DFT results

According to r2SCAN meta-GGA, ThPtLaN3 (P-1, No. 2) has a shear modulus of 77 GPa and a Young's modulus of 198 GPa.

At the r2SCAN+rVV10 level, the (013) surface of HfTi3N2 (Amm2) shows a surface energy of 2.64 J/m².

According to r2SCAN meta-GGA, the bismuth niobate (11-1) surface (P2/c, No. 13) has an ionization potential of 6.89 eV.

According to the study of a defect (r2SCAN, against HSE06's band edges), manganese at the tin position (Mn(Sn)) in inverse spinel magnesium orthostannate (Imma, No. 74) has a defect's formation energy in mid-gap, under the growth that favours it of 0.46 eV.

At the r2SCAN meta-GGA level, the VNbTa6P8 (111) surface (Cmm2, No. 35) shows a surface energy of 2.28 J/m².

According to r2SCAN meta-GGA, cubic SrVO3 (Pm-3m) has a density of 5.47 g/cm³, an energy above competing phases of -15 meV/atom, a cohesive energy of 6.04 eV/atom and a states at Fermi level of 0.27 per eV per atom.

According to r2SCAN meta-GGA, Au2Hf3C2 (R-3m, No. 166) has a mean linear thermal expansion at 300 K in the full quasi-harmonic approximation by r2SCAN of 8.7 10⁻⁶/K and a share of the positive part of the expansion at 300 K that modes with a negative Grüneisen parameter cancel, by r2SCAN of 0.00 %.

According to derived from r2SCAN, and from the RPA on the lowest face (on RPBE's orbitals, with r2SCAN's relaxation), full-Heusler AlTaFe2 (Fm-3m, No. 225) has a Griffith toughness by the RPA of 1.56 MPa √m.

According to r2SCAN+rVV10, PbO (Aem2) has a formation energy of -1.26 eV per atom. As measured, PbO (α, tetragonal, P4/nmm) has a formation enthalpy of -219 kJ/mol.

At the r2SCAN+rVV10 level, Bi3Te (Pmm2, No. 25) shows a volume of 33.7 Å³ per atom.

At the r2SCAN+rVV10 level, Sn2Th3Ca4As8 (R-3m, No. 166) shows a volume of 26.9 Å³ per atom.

According to r2SCAN+rVV10, TiCs2As2 (Ibam, No. 72) has a net magnetic moment of 0.00 μB per atom.

According to the study of a defect (r2SCAN, against HSE06's band edges), an interstitial nickel atom (Ni(i)) in calcite-type aluminum orthoborate has a defect's formation energy in mid-gap, under the growth that favours it of 6.59 eV and a mid-gap cost of interstitial Ni from its element of 6.59 eV.

According to r2SCAN meta-GGA, a neutral N vacancy in epsilon-Ti2N (P42/mnm) has a change of the net moment by a vacancy of 0.00 μB.

At the r2SCAN meta-GGA level, Ba3O(TeO3)2 (C2/c) shows a mean surface energy of the equilibrium shape of 0.25 J/m², a share of the equilibrium shape on its main form of face of 52 %, a flatness of the equilibrium shape of 2.03, an elongation of the equilibrium shape of 1.26, a sphericity of the equilibrium shape of 0.76 and a formation energy of a 5 nm particle of -2.135 eV per atom.

According to r2SCAN meta-GGA, the Ti4ScN5 (010) surface (Immm, No. 71) (remark: on (010), with the saddle 0.45 eV below the gas) has a barrier to splitting gaseous H2O in r2SCAN of 0.00 eV.

At the r2SCAN+rVV10 level, Bi18Ti12La4K (Cmmm, No. 65) shows a density of 9.03 g/cm³, an energy above competing phases of 5 meV/atom, a cohesive energy of 4.05 eV/atom and a states at Fermi level of 0.50 per eV per atom.

At the r2SCAN meta-GGA level, a dilute Cu solute in VCrCo2 (Fm-3m) shows a heat of solution of Cu of 0.38 eV, a heat of solution of Cu at saturation of 0.38 eV, a change of volume by one atom of Cu of -2.1 Å³ and an excess of the heat at saturation over that from the element of 0.00 eV.

At the r2SCAN meta-GGA level, Au2Ir2Cr3 (P2/m, No. 10) shows a net magnetic moment of 0.00 μB per atom.

According to r2SCAN+rVV10, Zr5CsN6 (P63/mmc, No. 194) has a calculated band gap of 0.00 eV.

According to a search for hops corrected in HSE06 (with a learned potential, which alone relaxed some or all structures), sodium germanate (Cmc21, No. 36) (ion: H, by: interstitial, directions: 1) has a migration barrier for interstitial H along the easiest path, by HSE06 of 0.31 eV.

According to r2SCAN meta-GGA, lithium antimonate (R3c, No. 161) has a shear modulus of 111 GPa and a Young's modulus of 268 GPa.

At the r2SCAN+U level, W3FeK8O16 (P2/m, No. 10) shows a shear modulus of 11 GPa and a Young's modulus of 30 GPa.

According to HSE06 hybrid DFT, CdIr5NiMgB2 (P2/m, No. 10) has a formation energy of -0.33 eV per atom.